PdRh2PtAg2 [C2/m] was studied in MACE-MPA-0 (machine-learned potential), where its bulk modulus equals 155 GPa.